DFT results

Q: What does r²SCAN give for the (11-20) face of Ba2PtNi [R3m] (4.3 Å thin film)?
A: The magnetic moment is 0.26 Bohr magnetons per atom.

Q: What does SevenNet-l3i5 (machine-learned potential) give for the (010) face of Nb2TiC3 [C2/m] (4.7 Å thin film)?
A: The surface energy σ is 3.00 J/m².

Q: What does r²SCAN give for the (111) face of NiCd3 [Pm-3m] (9.5 Å thin film)?
A: The calculated bandgap is 0.00 eV.

Q: What does HSE06 give for FeRhCo2 [I-4m2]?
A: The magnetic moment is 2.02 Bohr magnetons per atom.

Task: estimate the r2SCAN+rVV10 result for the (100) face of Y2MnAsO8 [I-4m2] (7.1 Å thin film).
Answer: maximum site-projected spin moment 1.499 μB

Task: estimate the rVV10 result for an arsenic dopant on a tellurium site (As_Te) (next to 3 Ta) in TaW3Se6Te2 [P3m1] (1/6 substitution).
Answer: near-Fermi-level density of states (DOS, window half-width ≈ 0.4 eV) 0.283 states/eV per atom

Q: What does HISS give for ordered PtGe0.5Si0.5 [Pmc21]?
A: The calculated bandgap is 0.00 eV.

Task: estimate the PBEsol result for the (100) surface of K2NaI3 [Immm] (9.5 Å film).
Answer: surface energy σ 0.19 J/m²

Task: estimate the HSE06 result for Y substituting for La in La2ScPd4Sb3 [C222] (1 in 6).
Answer: near-Fermi-level density of states (DOS, window half-width ≈ 0.4 eV) 0.366 states/eV per atom

Q: What does PBEsol give for YTiCu6 [Pmm2]?
A: The near-Fermi-level density of states (DOS, window half-width ≈ 0.4 eV) is 0.576 states/eV per atom.

Task: estimate the PBEsol result for Be substituting for Bi in rhombohedral BiFeO3 [R3c] (1 in 8).
Answer: energy of substitution -0.52 eV

Task: estimate the LDA result for a phosphorus dopant on a sulfur site (P_S) in CsAu3S2 [P-3m1] (1/12 substitution) (remark: doubtful: it includes the strain energy of another functional's geometry).
Answer: energy of substitution 2.11 eV

Q: What does r²SCAN give for MoTi2Al3 [Pm]?
A: The density is 4.829 g/cm3, the avg. NN distance rNN is 2.745 Å and the average distance d_avg from Mo to the 12 nearest atoms is 2.799 Å.

Task: estimate the vdW-DF3-opt2 result for V3Cr [P4/mmm].
Answer: near-Fermi-level density of states (DOS, window half-width ≈ 0.4 eV) 1.382 states/eV per atom

Q: What does PBEsol+SOC give for the (100) surface of Sr2FeMoO6 [I4/m] (5.5 Å film)?
A: The magnetic moment is 0.40 Bohr magnetons per atom.

Task: estimate the HSE06 result for a neutral Si vacancy (site 7 of 11) in Ge4Si11C [Cm] (32-atom cell, from the pure elements) (remark: doubtful: it includes the strain energy of another functional's geometry).
Answer: defect formation enthalpy ΔHf 3.16 eV